DFT results

HSE06 hybrid DFT gives NiO(OH) (nickel(III) oxyhydroxide) [Cm, #8] an E_g^HSE06 of 1.72 eV. Experimentally, NiO(OH) (phase not stated) has an optical gap of 1.75 eV (approximate, n-type, charged electrode material, optical absorption).